When a freestanding ZrO₂ membrane with (001) faces and 6 cation layers, derived from the antipolar orthorhombic Pbca polymorph (indexed with a = 10.1 Å, b = 5.3 Å, c = 5.1 Å, no adsorbates, Al-doped in the second cation layer, 2 Al on Zr sites and 1 O vacancy per 53 Å² cell) is calculated with PBEsol on r²SCAN+rVV10 geometries (remark: the same calculation in r2SCAN+rVV10 missed its lab check; includes a lasting rearrangement of the host; the doped film is only metastable with the dopants in the middle; includes a rearrangement of a face with the dopants in the middle), the segregation energy relative to the film center (negative = favorable) is -0.722 eV per Al.